Simulation summary

ZnO (P63mc) with V on 6.25% of the Zn sites (2.6×10²¹ cm⁻³), periodic array of neutral dopants, at the undoped r2SCAN lattice, no spin-orbit coupling / TASK on r²SCAN geometries (remark: not checked against measurements; dopant states pin the Fermi level, so the carrier count is an estimate) / electron–dopant scattering potential (rms matrix element × cell volume) for states 0.60 Å⁻¹ apart and 1.05 eV from the band edge: 36 eV Å³
amorphous Ga-Zn oxide (Ga:Zn = 1:2), hydroxyl's H at interstitial H (charge -1; with two electrons trapped on metals) / DFT (r2SCAN) (remark: such values missed their lab check, which had only other elements; a learned potential made the glass; some sites may ionize in a larger cell; some sites aren't minima in HSE06; most sites include a lasting rearrangement of the glass; most sites are probably less stable than at charge +1) / absolute ²H quadrupole coupling constant C_Q, averaged over the 10 sites where the attached O is coordinated by 1 Ga and 2 Zn: 0.218 MHz / ²H NQCC magnitude abs(C_Q), averaged over the 6 sites where its O is bonded to 2 Zn: 0.272 MHz / ²H NQCC magnitude abs(C_Q), averaged over the 8 sites where its O is bonded to 3 Zn: 0.240 MHz
zircon-type ZrSiO₄, Al-for-Si substitution neighboring an O vacancy, most stable geometry for each charge state / hybrid DFT (HSE06) (remark: the supercell may bias an open shell's anisotropy; not checked against measurements) / formation enthalpy change ΔH_f of the defect (q = +2, E_F = E_VBM) at -1.5% hydrostatic volumetric strain: 112 meV / formation enthalpy change ΔH_f of the defect (q = +2, E_F = E_VBM) at +1.5% hydrostatic volumetric strain: -125 meV / formation enthalpy change of the defect in charge state +2 with -2% equibiaxial strain in the (001) plane, Fermi energy at the valence-band edge: 142 meV / ΔE_form (-1% strain, uniaxial stress ∥ [100], q = +2, E_F at VBM, most stable orientation): 17 meV / ΔE_form (+1% strain, uniaxial stress ∥ [100], q = +2, E_F at VBM, most stable orientation): -71 meV
tungsten disilicide (I4/mmm), Rh-for-W substitution / optB86b-vdW on r²SCAN geometries (remark: not checked against measurements; may not be converged with the cell's size) / solution energy of Rh relative to bulk Rh and bulk W: 0.80 eV
acetic acid adsorbed on Ge(111), with one Cl on each top Ge atom, not dissociated, surface concentration 0.80E14 cm-2 / HSE06-D3//r²SCAN+rVV10 (remark: not checked against measurements) / adsorption energy E_ads (negative = exothermic): -0.23 eV
gaseous AsMe2(SiMe3), name: dimethyl(trimethylsilyl)arsine / binary-encounter-Bethe (BEB) theory on Hartree-Fock orbitals with an ωB97M-V threshold (remark: not checked against measurements) / electron kinetic energy at the ionisation cross-section peak (E_peak): 68 eV
aluminum arsenide (F4̄3m), under uniaxial compression along [110], all other stress components relaxed / DFT (r2SCAN) (remark: past the first instability in r2SCAN) / frequency of the softest non-translational phonon mode in a small supercell under 14% compressive strain (negative values denote imaginary modes): 1.10 THz / frequency of the softest non-translational phonon mode in a small supercell under 16% compressive strain (negative values denote imaginary modes): -1.19 THz / frequency of the softest non-translational phonon mode in a small supercell under 18% compressive strain (negative values denote imaginary modes): -1.50 THz
formation of IrH₂(OH)(PF₃)₃ from IrH(PF₃)₃ and H₂O by gas-phase oxidative addition / ωB97M-V//ωB97X-D3(BJ) (remark: this method missed its lab check on transition metals' reaction enthalpies) / ΔH_rxn at 298 K: -22.9 kJ mol⁻¹ / Gibbs free energy of reaction at 100 °C and 1 bar: 37.6 kJ mol⁻¹ / Gibbs free energy of reaction at 200 °C and 1 bar: 54.0 kJ mol⁻¹ / Gibbs free energy of reaction at 300 °C and 1 bar: 70.2 kJ mol⁻¹ / Gibbs free energy of reaction at 400 °C and 1 bar: 86.3 kJ mol⁻¹